Simulation summary

Task: estimate the DFT-HSE06 result for a copper dopant on a platinum site in cesium tetrachloroplatinate [P4/mmm, no. 123] (1 in 4).
Answer: calculated largest Eg near the Fermi energy 2.535 eV, calculated energy gap between occupied and unoccupied states 2.535 eV, net μ_spin per cell 1 μ_B and highest spin moment of any atom 0.625 μ_B

Task: estimate the DFT-HSE06 result for a neutral cadmium vacancy (next to 4 S) in Pb3Cd3S4Se2 [Cm, no. 8] (36-atom cell).
Answer: calculated largest Eg near the Fermi energy 1.106 eV and calculated energy gap between occupied and unoccupied states 0.976 eV